Computed values

We ran HSE on monoclinic K2PtTeSe in C2/m and found that its theoretical density is 5.252 g/cm3, its average nearest-neighbor distance is 2.873 Å, its lattice parameter a is 8.701 Å, its cell parameter along the b axis is 10.12 Å, its unit-cell parameter c is 7.735 Å and its lattice angle β of the conventional cell is 117.0 degrees. We ran r²SCAN on orthorhombic Mo3Ga3B in Imm2 and found that its theoretical density is 8.713 g/cm3, its average nearest-neighbor distance is 2.318 Å, its lattice parameter a is 3.176 Å, its cell parameter along the b axis is 3.889 Å, its unit-cell parameter c is 15.67 Å and its mean separation ⟨d⟩ between boron and its 2 closest neighbors is 2.141 Å. We ran r²SCAN on rhombohedral Sc3Hf3Ti2N8 in R-3m and found that its theoretical density is 8.270 g/cm3, its average nearest-neighbor distance is 2.217 Å, its lattice parameter a is 6.294 Å, its unit-cell parameter c is 15.42 Å, its mean separation ⟨d⟩ between hafnium and its 6 closest neighbors is 2.209 Å and its mean separation ⟨d⟩ between titanium and its 6 closest neighbors is 2.225 Å. We ran r²SCAN on tetragonal BaSrNiBiO6 in I-4m2 and found that its theoretical density is 7.380 g/cm3, its average nearest-neighbor distance is 2.131 Å, its mean separation ⟨d⟩ between barium and its 12 closest neighbors is 2.863 Å and its mean separation ⟨d⟩ between strontium and its 12 closest neighbors is 2.863 Å. We ran r²SCAN on Ta5NbW in Cm and found that its theoretical density is 15.80 g/cm3, its average nearest-neighbor distance is 2.791 Å, its lattice parameter a is 10.39 Å, its cell parameter along the b axis is 3.274 Å, its unit-cell parameter c is 7.376 Å and its lattice angle β of the conventional cell is 98.39 degrees. We ran GGA-PBEsol on monoclinic LiCd2GaSe3S in Cm and found that its theoretical density is 4.778 g/cm3, its average nearest-neighbor distance is 2.423 Å, its lattice parameter a is 8.387 Å, its cell parameter along the b axis is 8.360 Å, its unit-cell parameter c is 7.009 Å and its lattice angle β of the conventional cell is 126.2 degrees. When orthorhombic SrCuFeCoF8 in Cmm2 is calculated with GGA-PBEsol, the theoretical density is 4.334 g/cm3, the average nearest-neighbor distance is 2.020 Å, the lattice parameter a is 6.985 Å, the cell parameter along the b axis is 7.255 Å, the unit-cell parameter c is 6.319 Å and the mean separation ⟨d⟩ between cobalt and its 6 closest neighbors is 2.043 Å. When triclinic ReWCr10 in P-1 is calculated with r²SCAN, the theoretical density is 10.20 g/cm3, the average nearest-neighbor distance is 2.466 Å, the lattice parameter a is 4.785 Å, the cell parameter along the b axis is 5.787 Å, the unit-cell parameter c is 6.306 Å and the mean separation ⟨d⟩ between tungsten and its 14 closest neighbors is 2.691 Å. When Ca4Ag4Te4I3Cl in Cm is calculated with r²SCAN+D3(BJ), the theoretical density is 5.029 g/cm3, the average nearest-neighbor distance is 2.922 Å, the lattice parameter a is 28.71 Å, the cell parameter along the b axis is 4.503 Å, the unit-cell parameter c is 7.792 Å and the lattice angle β of the conventional cell is 95.43 degrees. We ran HSE on monoclinic Li4ScIn3Te8 in C2/m and found that its theoretical density is 5.582 g/cm3, its average nearest-neighbor distance is 2.921 Å, its lattice parameter a is 13.78 Å, its cell parameter along the b axis is 8.484 Å, its unit-cell parameter c is 9.957 Å and its lattice angle β of the conventional cell is 132.7 degrees. We ran GGA-PBEsol on tetragonal V5CrPd2 in P-4m2 and found that its theoretical density is 8.149 g/cm3, its average nearest-neighbor distance is 2.430 Å, its lattice parameter a is 4.732 Å, its unit-cell parameter c is 4.727 Å, its mean separation ⟨d⟩ between chromium and its 14 closest neighbors is 2.746 Å and its mean separation ⟨d⟩ between vanadium and its 14 closest neighbors is 2.749 Å. We ran r²SCAN on orthorhombic CrFePd3Pt3 in Amm2 and found that its theoretical density is 14.32 g/cm3, its average nearest-neighbor distance is 2.726 Å, its lattice parameter a is 3.891 Å, its cell parameter along the b axis is 7.753 Å, its unit-cell parameter c is 7.780 Å and its mean separation ⟨d⟩ between platinum and its 12 closest neighbors is 2.747 Å. We ran r²SCAN on tetragonal ordered In0.5Ga0.5S in I4/mcm and found that its theoretical density is 4.400 g/cm3, its average nearest-neighbor distance is 2.487 Å, its lattice parameter a is 7.851 Å, its unit-cell parameter c is 6.090 Å and its mean separation ⟨d⟩ between sulfur and its 2 closest neighbors is 2.301 Å. When triclinic Ca4Mg6Zn3In in P1 is calculated with r²SCAN, the theoretical density is 2.923 g/cm3, the average nearest-neighbor distance is 2.933 Å, the lattice parameter a is 5.931 Å, the cell parameter along the b axis is 7.711 Å, the unit-cell parameter c is 8.814 Å and the mean separation ⟨d⟩ between zinc and its 10 closest neighbors is 3.064 Å. We ran HSE06+D3 on triclinic CaMgP2Te5Se in P1 and found that its theoretical density is 4.507 g/cm3, its average nearest-neighbor distance is 2.461 Å, its lattice parameter a is 6.981 Å, its cell parameter along the b axis is 7.025 Å, its unit-cell parameter c is 8.256 Å and its mean nearest-neighbour (NN) separation for selenium is 2.206 Å. When orthorhombic ZrTiVN4 in Cmc21 is calculated with r²SCAN, the theoretical density is 5.796 g/cm3, the average nearest-neighbor distance is 1.981 Å, the lattice parameter a is 2.949 Å, the cell parameter along the b axis is 9.636 Å, the unit-cell parameter c is 9.923 Å and the mean separation ⟨d⟩ between titanium and its 6 closest neighbors is 2.062 Å. When tetragonal Cs3RbMg4P4 in I4mm is calculated with HSE, the theoretical density is 3.372 g/cm3, the average nearest-neighbor distance is 2.944 Å, the lattice parameter a is 6.368 Å, the unit-cell parameter c is 17.13 Å, the mean separation ⟨d⟩ between cesium and its 18 closest neighbors is 4.023 Å and the mean separation ⟨d⟩ between rubidium and its 18 closest neighbors is 3.986 Å. We ran r²SCAN on tetragonal TaTi5Fe2 in P-4m2 and found that its theoretical density is 7.408 g/cm3, its average nearest-neighbor distance is 2.522 Å, its lattice parameter a is 4.839 Å, its unit-cell parameter c is 5.092 Å, its mean separation ⟨d⟩ between tantalum and its 14 closest neighbors is 2.850 Å and its mean separation ⟨d⟩ between titanium and its 14 closest neighbors is 2.864 Å. We ran r²SCAN on monoclinic Mg2MoWN4 in C2/m and found that its theoretical density is 8.243 g/cm3, its average nearest-neighbor distance is 2.124 Å, its lattice parameter a is 21.67 Å, its cell parameter along the b axis is 2.913 Å, its unit-cell parameter c is 5.045 Å and its lattice angle β of the conventional cell is 103.5 degrees. We ran r²SCAN on rhombohedral Ca7ZnRu2O12 in R32 and found that its theoretical density is 4.468 g/cm3, its average nearest-neighbor distance is 2.124 Å, its lattice parameter a is 9.318 Å, its unit-cell parameter c is 10.97 Å, its mean separation ⟨d⟩ between calcium and its 6 closest neighbors is 2.429 Å and its mean separation ⟨d⟩ between zinc and its 6 closest neighbors is 2.204 Å. When monoclinic Co2AsPS2 in Pm is calculated with r²SCAN, the theoretical density is 5.671 g/cm3, the average nearest-neighbor distance is 2.227 Å, the mean separation ⟨d⟩ between phosphorus and its 4 closest neighbors is 2.237 Å and the mean separation ⟨d⟩ between arsenic and its 4 closest neighbors is 2.295 Å. We ran GGA-PBEsol on hexagonal Au3Ge in P63/mmc and found that its theoretical density is 15.92 g/cm3, its average nearest-neighbor distance is 2.843 Å, its lattice parameter a is 5.689 Å, its unit-cell parameter c is 4.939 Å and its mean separation ⟨d⟩ between gold and its 12 closest neighbors is 2.905 Å. When monoclinic Cs3KAg2As2 in Pm is calculated with HSE, the theoretical density is 4.612 g/cm3, the average nearest-neighbor distance is 3.111 Å, the lattice parameter a is 6.722 Å, the cell parameter along the b axis is 6.414 Å, the unit-cell parameter c is 6.992 Å and the lattice angle β of the conventional cell is 106.3 degrees. When YTi2Ni9 in R-3m is calculated with r²SCAN, the theoretical density is 7.817 g/cm3, the average nearest-neighbor distance is 2.435 Å, the lattice parameter a is 4.758 Å, the unit-cell parameter c is 23.17 Å and the mean separation ⟨d⟩ between titanium and its 16 closest neighbors is 2.819 Å.